| Formula | System | Theory | Remark | Result |
|---|---|---|---|---|
| 2×1-reconstructed Si(001), otherwise H-terminated | reaction Si2H6(g) → Si2H5* + H* (dissociative adsorption) at neighbouring atoms of two dimers in one row (bare Si and bare Si), 2.36 nm² cell | r²SCAN+rVV10 | this method missed its lab check on barriers; no saddle was found | ΔE‡ (from the start of the path) 0.00 eV |
| amorphous SiO2 with 4.1 OH per nm² | etch step (*O)2Si(OH)2 + HF(g) → (*O)SiF(OH)2 + *OH (HF breaking the Si-O back bond, with a neighbouring group of the surface as the proton's relay), at a site where one Si atom starts bonded to O at 1.60, O at 1.63, O at 1.64, O at 1.64 Å, 1.45 nm² cell | r²SCAN+rVV10 | this method missed its lab check on barriers; one patch of a glass that a learned potential made; one site of one small amorphous model; the surface is metastable, as it has a lower form | activation energy from the adsorbed state 2.07 eV; transition state energy with respect to the separated reactants 1.38 eV; E_b,rev 2.00 eV |